First-principles data

[GGA-PBEsol] ordered Hf0.5Zr0.5O2 [#59]: calculated bandgap = 4.17 eV
[GGA-PBE] ordered Ga0.8Al0.2As [#82], (100) surface, slab thickness = 13.5 Å: EA = 3.51 eV
[GGA-PBE] zinc-blende gallium(III) phosphide [#216]: cell parameter a = 5.506 Å, ρ_calc = 4.007 g/cm^3, average distance from each atom to its closest neighbor = 2.384 Å, smallest interatomic separation = 2.384 Å; vs experiment: a = 5.45 Å (zincblende, table headed low temperature), density 4.1 g/cm³ (cubic, 293 K)
[vdW-DF-cx] MoReS2Te2 [#8], 2D slab, number of layers: 2: calculated bandgap = 0.00 eV
[WC] TiSi2O6 [#5]: mean atomic volume = 13.6 A^3/atom
[r²SCAN] CrF3 [R-3c], Zn substituting for Cr, 1 in 8: total magnetization of the cell = 20 μ_B, largest local magnetic moment (spin contribution) = 2.855 μ_B
[PW91] ordered ZrAs1.25P0.75 [#6]: DOS within ~0.4 eV of E_F = 0.179 states/eV per atom
[GGA-PBE] aluminium nitride, film with its surfaces parallel to the (110) planes, approximately 11 Å thick, with Ga on the outermost Al sites: EA = 3.60 eV
[GGA-PBE] alpha-cadmium(II) sulfate, (100) surface, slab thickness = 13.2 Å: surface energy = 0.32 J m⁻²
[MACE-MPA-0 (machine-learned potential)] tetrataenite (NiFe), (101) surface, slab thickness = 4.1 Å: surface energy = 1.87 J m⁻²
[PBE+D3(BJ)] SnPtS4 [#12], 2D slab, layer number N = 1: cleavage energy = 0.38 J m⁻²
[GGA-PBEsol] scheelite strontium tungsten oxide, (001) surface, slab thickness = 11.8 Å: average distance from each atom to its closest neighbor = 1.909 Å, distance between the top and bottom atomic planes of the slab = 10.69 Å, smallest interatomic separation = 1.762 Å
[DFT-LDA] TaNbMo2O11 [R3m], sheet, 2 layers (remark: doubtful): EA = 6.55 eV
[GGA-PBEsol] ordered Mg0.4Zn0.6O [#8]: calculated width of the largest electronic gap close to E_F = 1.498 eV, calculated HOMO-LUMO gap = 1.498 eV; vs experiment: Mg0.4Zn0.6O (alloy, wurtzite, P63mc): optical gap 4.35 eV (film, 298 K, approximate, excitonic absorption edge, barrier layers, optical transmittance)
[GGA-PBEsol] TaWN2 [#187]: DOS within ~0.4 eV of E_F = 0.396 states/eV per atom
[PET-MAD-S 1.6 (machine-learned potential)] Ba3CdGe4Si [#8]: Hill-averaged shear modulus G_H = 25.68 GPa, Young's modulus (Voigt–Reuss–Hill average) = 64.37 GPa, highest zone-center phonon frequency of the computed cell = 272.5 cm^-1
[GGA-PBEsol] In2GaP3 [#44], (010) surface, slab thickness = 12.1 Å: surface energy = 0.72 J m⁻²
[r²SCAN] beta-trisilicon tetranitride, (0001) surface, slab thickness = 5.8 Å: ionization energy = 6.35 eV
[GGA-PBE] ordered Sc0.25In0.75N [#123], neutral In_Sc center, biaxially strained by -3% in the (001) plane, cell of 32 atoms: calculated width of the largest electronic gap close to E_F = 0.334 eV, calculated HOMO-LUMO gap = 0.334 eV
[DFT-LDA] WSnS3Se, 2D slab (remark: doubtful): electron work function = 6.01 eV
[r²SCAN] GaAl2N2As [#119], (100) surface, slab thickness = 8.4 Å: DOS within ~0.2 eV of E_F = 0.085 states/eV per atom
[GGA-PBE] CoFe [#65], (100) surface, slab thickness = 9.9 Å: average distance from each atom to its closest neighbor = 2.412 Å, distance between the top and bottom atomic planes of the slab = 8.444 Å, smallest interatomic separation = 2.376 Å
[GGA-PBEsol] Nb2SC MAX phase, (11-20) surface, slab thickness = 6.5 Å: surface energy = 2.24 J m⁻²
[r²SCAN] PdCu7 [Pmmm], neutral Cu-on-Pd antisite, 32-atom cell: DOS within ~0.4 eV of E_F = 0.276 states/eV per atom